formula; space group; system; functional; remark; result
SiTa₂; I4/mcm; antisite Ta on the Si sublattice; RPBE + dilute-defect thermodynamics; not checked against measurements; "E_f^eff (300 °C, stoichiometric) 3.32 eV; Arrhenius formation energy at 300 °C in Si-rich material (0.2 at.% excess Si) 5.73 eV; Arrhenius formation energy at 300 °C in Ta-rich material (0.2 at.% excess Ta) -0.02 eV"
AlCu; C2/m; antisite Cu on the Al sublattice, site of multiplicity 4 and symmetry m, lowest such form found, cell with β = 125°; RPBE + dilute-defect thermodynamics; not checked against measurements; "E_f^eff (300 °C, stoichiometric) 0.62 eV; Arrhenius formation energy at 300 °C in Al-rich material (0.2 at.% excess Al) 1.13 eV; Arrhenius formation energy at 300 °C in Cu-rich material (0.2 at.% excess Cu) 0.28 eV"
AlRh; Pm3̄m; Al interstitial, Al-Rh dumbbell on Rh's site, oriented about ⟨1-10⟩; PBEsol + dilute-defect thermodynamics; not checked against measurements; "E_f^eff (300 °C, stoichiometric) 7.95 eV; Arrhenius formation energy at 300 °C in Al-rich material (0.2 at.% excess Al) 7.02 eV; Arrhenius formation energy at 300 °C in Rh-rich material (0.2 at.% excess Rh) 8.91 eV"
AlRe₂; I4/mmm; Re vacancy defect; r²SCAN + dilute-defect thermodynamics; this method missed its lab check on diffusion in compounds; "E_f^eff (300 °C, stoichiometric) 2.65 eV; Arrhenius formation energy at 300 °C in Al-rich material (0.2 at.% excess Al) 2.18 eV; Arrhenius formation energy at 300 °C in Re-rich material (0.2 at.% excess Re) 3.11 eV"
AlHf; Cmcm; Al vacancy defect; RPBE + dilute-defect thermodynamics; the same calculation in r2SCAN missed its lab check on diffusion in compounds; "E_f^eff (300 °C, stoichiometric) 2.00 eV; Arrhenius formation energy at 300 °C in Al-rich material (0.2 at.% excess Al) 2.60 eV; Arrhenius formation energy at 300 °C in Hf-rich material (0.2 at.% excess Hf) 1.41 eV"
Al₂La; Fd3̄m; La vacancy defect; r²SCAN + dilute-defect thermodynamics; this method missed its lab check on diffusion in compounds; "E_f^eff (300 °C, stoichiometric) 1.37 eV; Arrhenius formation energy at 300 °C in Al-rich material (0.2 at.% excess Al) 0.22 eV; Arrhenius formation energy at 300 °C in La-rich material (0.2 at.% excess La) 2.77 eV"
Al₂Ca; Fd3̄m; antisite Al on the Ca sublattice; r²SCAN + dilute-defect thermodynamics; not checked against measurements; "E_f^eff (300 °C, stoichiometric) 1.34 eV; Arrhenius formation energy at 300 °C in Al-rich material (0.2 at.% excess Al) 0.00 eV; Arrhenius formation energy at 300 °C in Ca-rich material (0.2 at.% excess Ca) 3.35 eV"
LaSi₂; I4₁/amd; La_Si antisite paired with an Si interstitial, lowest such form found; PBEsol + dilute-defect thermodynamics; not checked against measurements; "E_f^eff (300 °C, stoichiometric) 6.99 eV; Arrhenius formation energy at 300 °C in La-rich material (0.2 at.% excess La) 4.93 eV; Arrhenius formation energy at 300 °C in Si-rich material (0.2 at.% excess Si) 7.76 eV"
Al₃Ta; I4/mmm; Ta_Al antisite paired with an Al interstitial, lowest such form found, D022 structure; PBEsol + dilute-defect thermodynamics; not checked against measurements; "E_f^eff (300 °C, stoichiometric) 5.84 eV; Arrhenius formation energy at 300 °C in Al-rich material (0.2 at.% excess Al) 7.13 eV; Arrhenius formation energy at 300 °C in Ta-rich material (0.2 at.% excess Ta) 4.87 eV"
SiZr; Cmcm; antisite Zr on the Si sublattice; r²SCAN + dilute-defect thermodynamics; not checked against measurements; "E_f^eff (300 °C, stoichiometric) 5.19 eV; Arrhenius formation energy at 300 °C in Si-rich material (0.2 at.% excess Si) 8.48 eV; Arrhenius formation energy at 300 °C in Zr-rich material (0.2 at.% excess Zr) 0.65 eV"
Al₃Li; Pm3̄m; antisite Al on the Li sublattice; PBEsol + dilute-defect thermodynamics; not checked against measurements; "E_f^eff (300 °C, stoichiometric) 0.25 eV; Arrhenius formation energy at 300 °C in Al-rich material (0.2 at.% excess Al) 0.19 eV; Arrhenius formation energy at 300 °C in Li-rich material (0.2 at.% excess Li) 0.31 eV"
Al₂Lu; Fd3̄m; Lu vacancy defect; RPBE + dilute-defect thermodynamics; the same calculation in r2SCAN missed its lab check on diffusion in compounds; "E_f^eff (300 °C, stoichiometric) 1.71 eV; Arrhenius formation energy at 300 °C in Al-rich material (0.2 at.% excess Al) 0.74 eV; Arrhenius formation energy at 300 °C in Lu-rich material (0.2 at.% excess Lu) 2.68 eV"